Computed values

We ran hybrid DFT (HSE06) on a Si dangling bond (backed by two O and one Si) with B in place of the Si near the interface of SiO2 on Si(111) (1.4 Å into the a-SiO2 from interface 1) (remark: one site in one model; one charge is only metastable; includes a wider rearrangement of the stack; its depth differs with its charge; this method missed its lab check) and found that its energy of the +2/0 charge transition level above the valence-band maximum of silicon is -0.80 eV.